1. MnCoSn (P6_3/mmc): r2SCAN largest atomic magnetic moment 3.75 Bohr magnetons, spontaneous magnetization 1.17 T, absolute spin polarisation at the Fermi level 12 %, ferromagnetic stabilization energy relative to the lowest competing magnetic order 24 meV per magnetic atom; vs expt.: saturation moment per atom 0.7 μB (Ni2In type)
2. Sc3CNHCl (P2/m): r²SCAN+rVV10 density 3.51 g/cm^3, energy relative to the most stable decomposition products 34 meV/atom, crystal binding energy relative to isolated atoms 5.67 eV/atom, density of states at the Fermi energy 0.06 per eV per atom
3. C7H12N2Cl2 (C2/m): r²SCAN+D4 cell volume per atom 10 Å³/atom
4. kesterite-type Cu2ZnSiTe4: r²SCAN+rVV10 energy relative to the most stable decomposition products 6 meV/atom
5. HS2O3Cl3 (P-1): r²SCAN+D4 density 2.11 g/cm^3, energy relative to the most stable decomposition products 239 meV/atom
6. BiSb3O8 (C2): r²SCAN+rVV10 magnetic moment per atom 0.0 μB/atom
7. TlSbAs2O6 (P-3m1): HSE06 calculated band gap 3.2 eV
8. CsAu3P6 (P2/m): r2SCAN density 6.11 g/cm^3, energy relative to the most stable decomposition products -32 meV/atom, crystal binding energy relative to isolated atoms 3.45 eV/atom